First-principles data

With harmonic transition-state theory on RPBE//rev-vdW-DF2, we obtain for the reaction Ru(cyclo[C(CH(CH2)(CH3))CHCHC(CH3)CHCH])(chd)* → Ru(chd)* + cyclo[C(CH(CH2)(CH3))CHCHC(CH3)CHCH]* on Ru(10-15) (chd: 1,3-cyclohexadiene) (remark: the barrier may be too low, as DFT didn't follow the whole path) a log10 kf(200 °C) in s⁻¹ of 11.9, a log10 kf(300 °C) in s⁻¹ of 12.1, a log10 kf(400 °C) in s⁻¹ of 12.2 and a log10 of the reverse rate constant in s⁻¹ at 300 °C, per site at unit coverages of -2.2.

Calculations on MoO(OH)Br2* → MoOBr2* + OH* on Mo(321) with harmonic transition-state theory on optB88-vdW//rev-vdW-DF2 (remark: the same calculation in rev-vdW-DF2 missed its lab check on barriers; further bonds break past the saddle) yield a log10 kf(200 °C) in s⁻¹ of 10.1, a log10 kf(300 °C) in s⁻¹ of 10.6 and a log10 kf(400 °C) in s⁻¹ of 11.0.